Simulation summary

Task: estimate the r2SCAN meta-GGA result for AgZn2AlSe4 [I-42m].
Answer: elastic stiffness C11 83.6 GPa, elastic stiffness C12 51.7 GPa, elastic stiffness C13 53.0 GPa, elastic stiffness C33 80.9 GPa, elastic stiffness C44 32.5 GPa and elastic stiffness C66 33.2 GPa

Q: What does HSE06 hybrid DFT give for orthorhombic antiperovskite Ca3NP?
A: The calculated E_g (direct) is 2.10 eV and the bandgap calculated with spin–orbit coupling (SOC) is 2.10 eV.

Task: estimate the r2SCAN meta-GGA result for AlOSc3 [Cmmm].
Answer: imaginary dielectric function ε_2 (interband only) at 0.5 eV 32, imaginary dielectric function ε_2 (interband only) at 0.75 eV 27, imaginary dielectric function ε_2 (interband only) at 1 eV 22, imaginary dielectric function ε_2 (interband only) at 1.25 eV 28, imaginary dielectric function ε_2 (interband only) at 1.5 eV 22 and imaginary dielectric function ε_2 (interband only) at 2 eV 19

Q: What does r2SCAN meta-GGA give for AlF6PdRb [Pnma]?
A: The largest spin magnetic moment in an atom-centered sphere is 1.40 μ_B and the E(best non-AM order) − E(best AM order) is -0.1 meV per magnetic atom.